Simulation summary

## an O vacancy with 2 N in place of 2 O beside it near the interface of amorphous La2O3 on amorphous SiO2, 0.5 Å into the amorphous La2O3 from interface 1
TASK results
remark: one site in one model; the same calculation in HSE06 missed its lab check
0/-1 CTL referenced to the VBM of amorphous La2O3: 3.30 eV
-1/-2 CTL referenced to the VBM of amorphous La2O3: 3.54 eV